Computed values

Task: estimate the HSE06 result for yttrium hexacyanocobaltate in P6₃/mmc, hexagonal.
Answer: ε∞ 2.26, index of refraction 1.50, birefringence 0.039, normal-incidence reflectance below the band gap 0.040 and electronic polarizability 21.8 Å³ per formula unit

Task: estimate the HSE06 result for W₂SrO₆ in C2/m, monoclinic.
Answer: ε∞ 4.29, index of refraction 2.07, birefringence 0.553, normal-incidence reflectance below the band gap 0.122 and electronic polarizability 16.2 Å³ per formula unit

Task: estimate the HSE06 result for MgO2 in Pa-3.
Answer: ε∞ 2.76, index of refraction 1.66, birefringence 0.000, normal-incidence reflectance below the band gap 0.062 and electronic polarizability 2.49 Å³ per formula unit

Task: estimate the HSE06 result for LiBaBO3 in P21/c.
Answer: ε∞ 2.94, index of refraction 1.72, birefringence 0.081, normal-incidence reflectance below the band gap 0.069 and electronic polarizability 7.10 Å³ per formula unit